Simulation summary

Task: estimate the rVV10 result for a nanosheet of Hf$_2$ZrSnS$_8$ (C2/m, No. 12) (3 layers).
Answer: directional harmonic mean hole mass ⟨1/m$_h$*⟩⁻¹ 8.167 m₀

Task: estimate the DFT-r2SCAN result for a neutral Pt-on-Y antisite in YRhPtSi2 (P4/nmm) (40-atom cell, from the pure elements).
Answer: energy of formation 3.98 eV

Task: estimate the vdW-DF-cx result for TaMo3C2N2 (P-6m2).
Answer: calculated VBM–CBM gap 0.00 eV

Task: estimate the DFT-HSE06 result for Ga substituting for Co in CoNiB (Fdd2) (1 in 8).
Answer: electronic density of states near the Fermi level (within about 0.4 eV) 0.368 states/eV per atom

Q: What does vdW-DF2 give for a (11$\bar{2}$0)-oriented In$_3$GaP$_2$Sb$_2$ surface (R3m, No. 160) (10.8 Å film)?
A: The ionization energy is 5.10 eV.

Q: What does EAM (force field) give for Fe$_5$Pt$_3$PdNi (P4mm, No. 99)?
A: The bulk elastic modulus is 184 GPa.

Task: estimate the DFT-PBEsol result for a (10$\bar{1}$0)-oriented La$_4$In$_3$ surface (R$\bar{3}$, No. 148) (8.4 Å film).
Answer: electronic density of states near the Fermi level (within about 0.2 eV) 0.995 states/eV per atom

Q: What does DFT-PBEsol give for BaAg$_2$AlSe$_4$ (I222, No. 23)?
A: The enthalpy of formation is -0.84 eV per atom.

Task: estimate the rev-vdW-DF2 result for a (0001) film of Sc2Ni6Si (about 11 Å thick (on the ordered crystal's own axes)).
Answer: work function 4.73 eV

Task: estimate the PET-MAD-S 1.6 (machine-learned potential) result for Hf$_3$ZrGaSi (C2, No. 5).
Answer: G$_{Hill}$ 73.39 GPa, E$_{VRH}$ 179.7 GPa, maximum zone-centre vibrational frequency of the computational cell 304.9 cm-1, mixing enthalpy with respect to I422 Zr$_4$GaSi and I422 Hf$_4$GaSi 1.759 meV per atom, isotropic Poisson ratio (VRH) 0.224 and longitudinal sound velocity v$_l$ (polycrystalline) 4.456 km/s

Task: estimate the DFT (LDA) result for a nanosheet of tantalum triselenide (TaSe$_3$) (P2$_1$/m, No. 11) (1 layer).
Answer: electronic density of states near the Fermi level (within about 0.2 eV) 0.143 states/eV per atom

Q: What does DFT-PBEsol give for RuCo$_3$Ni$_3$Zn (Fmm2, No. 42)?
A: The electronic density of states near the Fermi level (within about 0.4 eV) is 1.353 states/eV per atom, the electron spin polarization in an energy window around E$_F$ is -15.80 %, the maximum local spin moment is 1.411 Bohr magnetons and the mixing enthalpy with respect to P4/mmm RuNi$_6$Zn and P4/mmm RuCo$_6$Zn is 4.131 meV per atom.

Q: What does DFT-HSE06 give for a (001)-oriented AuCuSeS$_3$ surface (P2$_1$/m, No. 11) (7.6 Å film)?
A: The electron affinity (EA) is 4.22 eV.

Q: What does DFT-HSE06 give for In incorporated on the Pt sublattice (In$_\text{Pt}$) in L12 Pt$_3$Sn (1 in 24)?
A: The energy of substitution is 0.72 eV.

Q: What does rev-vdW-DF2 give for Cl incorporated on the O sublattice (Cl$_\text{O}$) (site 1 of 2) in Cu$_4$O$_3$ (I4$_1$/amd, No. 141) (1 in 12) (remark: doubtful: it includes the strain energy of another functional's geometry)?
A: The energy of substitution is 2.17 eV.

Task: estimate the DFT-PBEsol result for a (100)-oriented YFe$_2$BSi surface (I4mm, No. 107) (5.6 Å film).
Answer: surface energy 2.41 J m-2

Task: estimate the DFT-r2SCAN result for Sn substituting for Ti (3-fold site) in Ti3AlC2 (P63/mmc) (1 in 24).
Answer: electronic density of states near the Fermi level (within about 0.4 eV) 0.296 states/eV per atom

Q: What does DFT-HSE06 give for LaAl3O6 (C2/c)?
A: The calculated lowest direct band-gap energy E$_{dir}$ is 5.793 eV.

Q: What does DFT-PBEsol give for Se incorporated on the P sublattice (Se$_\text{P}$) in SrMgPd$_5$P$_2$ (P4/mmm, No. 123) (1 in 8)?
A: The energy of substitution is 0.50 eV.

Q: What does DFT-r2SCAN give for a neutral vacancy on the Ti sublattice (V$_\text{Ti}$) in TiPt$_6$In (P4/mmm, No. 123) (32-atom cell)?
A: The electronic density of states near the Fermi level (within about 0.4 eV) is 0.606 states/eV per atom.

Task: estimate the DFT-HSE06 result for a (110)-oriented ScHfRuCo surface (F$\bar{4}$3m, No. 216) (8.9 Å film) (remark: doubtful: it includes the strain energy of another functional's geometry).
Answer: surface energy 2.37 J m-2

Task: estimate the r2SCAN+D3(BJ) result for BeCd$_2$SeTe$_2$ (I$\bar{4}$m2, No. 119) (remark: doubtful: it includes the strain energy of another functional's geometry).
Answer: enthalpy of formation -0.52 eV per atom

Q: What does EAM (force field) give for a (10$\bar{1}$1)-oriented Pd$_4$Cu$_3$Al$_2$ surface (P$\bar{3}$m1, No. 164) (9.9 Å film)?
A: The surface energy is 1.67 J m-2.

Task: estimate the DFT (LDA) result for a (110)-oriented TaMoNiAl surface (F$\bar{4}$3m, No. 216) (6.5 Å film) (remark: doubtful: it includes the strain energy of another functional's geometry).
Answer: surface energy 2.60 J m-2

Task: estimate the PET-OMAD-S (machine-learned potential) result for a neutral Pd antisite on the Al site (Pd$_\text{Al}$) in PtPdAgAl (P4mm, No. 99) (32-atom cell, from the pure elements).
Answer: energy of formation 2.04 eV

Task: estimate the DFT-HSE06 result for TiNb2Sn (P42/mmc) (remark: doubtful: the average over energy may be far from the value at the Fermi level itself, and can even change the other way).
Answer: electronic density of states near the Fermi level (within about 0.4 eV) 0.914 states/eV per atom

Q: What does r2SCAN+SOC give for the (100) surface of TaNb5W2 (I4/mmm) (11.4 Å film)?
A: The electronic density of states near the Fermi level (within about 0.2 eV) is 0.995 states/eV per atom.

Task: estimate the DFT-r2SCAN result for Mn incorporated on the Mo sublattice (Mn$_\text{Mo}$) (site 6 of 7) in Nb$_3$Mo$_{13}$ (Amm2, No. 38) (1 in 26).
Answer: cell parameter a 8.948 Å, lattice parameter b 6.347 Å, c-axis lattice parameter 8.950 Å, mean distance between the dopant and its 8 nearest neighbours 2.714 Å and change in average atomic volume -0.866 %

Q: What does DFT-PBEsol give for Hf$_2$MoSi$_2$ (P4/mbm, No. 127)?
A: The C$_{33}$ is 274.2 GPa, the C$_{44}$ is 146.9 GPa, the isotropic Poisson ratio (VRH) is 0.231, the longitudinal sound velocity v$_l$ (polycrystalline) is 5.767 km/s, the transverse acoustic velocity v$_T$ in polycrystalline form is 3.410 km/s and the Debye temperature from elastic constants is 443.4 K.

Q: What does DFT-HSE06 give for a (11$\bar{2}$0)-oriented Cs$_2$LiIrBr$_6$ surface (P$\bar{3}$m1, No. 164) (7.4 Å film)?
A: The ionization energy is 6.10 eV.

Q: What does DFT-r2SCAN give for V4Cr (R-3m)?
A: The cell parameter a is 4.152 Å, the c-axis lattice parameter is 12.87 Å, the crystallographic density D$_x$ is 6.635 g cm⁻³, the average nearest-neighbor distance ⟨d$_{NN}$⟩ is 2.512 Å and the shortest interatomic distance d$_{min}$ is 2.500 Å.

Task: estimate the DFT-r2SCAN result for W incorporated on the Zr sublattice (W$_\text{Zr}$) (site 1 of 4) in HfZr$_4$MoN$_6$ (P3m1, No. 156) (1 in 16).
Answer: electronic density of states near the Fermi level (within about 0.4 eV) 0.327 states/eV per atom